crystal & space group & case & functional & remark & result \\
\hline
cubic potassium bromide & Fm3̄m, #225 & keeping the KI lattice & DFT-PBEsol & - & mean nearest-neighbour distance 3.507 Å; mean distance d_avg of the 6 nearest atoms from the Br site 3.507 Å \\
SrGaSnH & P3m1 & on the lattice of SrGaGeH & DFT-PBEsol & - & mean nearest-neighbour distance 2.102 Å; mean distance d_avg of the 3 nearest atoms from the Sn site 2.542 Å \\
Janus SnSSe & P3m1, #156 & +3% (0001) biaxial strain, out-of-plane dimension fixed & PBE+D3(BJ) & - & mean nearest-neighbour distance 2.678 Å; smallest first-neighbour distance of sulfur 2.652 Å; maximum distance from S to its first-shell neighbors 2.652 Å \\
trigonal CaAl₂Ga₂ & P3̄m1, #164 & keeping the CaAl₂Si₂ lattice & DFT-PBEsol & - & mean nearest-neighbour distance 2.619 Å; mean distance d_avg of the 4 nearest atoms from the Ga site 2.547 Å \\
trigonal YAlN₂ & P3m1, #156 & keeping the InAlN₂ lattice & DFT-PBEsol & - & mean nearest-neighbour distance 1.931 Å; mean distance d_avg of the 4 nearest atoms from the Y site 2.138 Å \\
ZnSiN2 & R3m & +4.5% biaxial strain in the (11-20) plane, other dimensions held & DFT-PBEsol & - & mean nearest-neighbour distance 1.806 Å; smallest first-neighbour distance of nitrogen 1.681 Å; maximum distance from N to its first-shell neighbors 2.274 Å \\
rhombohedral copper scandium oxide & R3̄m, #166 & keeping the NaScO₂ lattice & DFT-PBEsol & - & mean nearest-neighbour distance 2.203 Å; mean distance d_avg of the 6 nearest atoms from the Cu site 2.420 Å \\
β-dimagnesium silicide & - & uniaxial ε_[111] = +3%, ε⊥ = 0 & DFT-PBEsol & - & mean nearest-neighbour distance 2.750 Å; smallest first-neighbour distance of magnesium 2.750 Å; maximum distance from Mg to its first-shell neighbors 2.815 Å \\
ZrTi2HfN4 & P4mm & on the lattice of ZrTi2NbN4 & DFT-PBEsol & - & mean nearest-neighbour distance 2.094 Å; mean distance d_avg of the 6 nearest atoms from the Hf site 2.191 Å \\
CaPd & Pm-3m & on the lattice of CaCd & DFT-PBEsol & - & mean nearest-neighbour distance 3.265 Å; mean distance d_avg of the 8 nearest atoms from the Pd site 3.265 Å \\
hexagonal titanium diboride & P6/mmm, #191 & keeping the ZrB₂ lattice & DFT-PBEsol & - & mean nearest-neighbour distance 2.057 Å; mean distance d_avg of the 12 nearest atoms from the Ti site 2.528 Å \\
tetragonal TiIrAl₂ & I4̄m2, #119 & keeping the TiAgAl₂ lattice & DFT-PBEsol & - & mean nearest-neighbour distance 2.748 Å; mean distance d_avg of the 12 nearest atoms from the Ir site 2.830 Å \\
tetragonal AgLi & I4₁/amd, #141 & keeping the AgAl lattice & DFT-PBEsol & - & mean nearest-neighbour distance 2.813 Å; mean distance d_avg of the 12 nearest atoms from the Li site 2.844 Å \\
tetragonal TaGeSi & P4/nmm, #129 & keeping the WGeSi lattice & DFT-PBEsol & - & mean nearest-neighbour distance 2.618 Å; mean distance d_avg of the 10 nearest atoms from the Ta site 2.663 Å \\
Zr2Ni & I4/mcm & +2.4% uniaxial strain along [100], other dimensions held & DFT-PBEsol & - & mean nearest-neighbour distance 2.681 Å; smallest first-neighbour distance of nickel 2.574 Å; maximum distance from Ni to its first-shell neighbors 2.769 Å \\
orthorhombic lithium iodide & Cmcm, #63 & - & DFT-r2SCAN & doubtful & mean nearest-neighbour distance 2.820 Å; cell parameter along the b axis 14.65 Å; mean distance d_avg of the 7 nearest atoms from the Li site 3.153 Å \\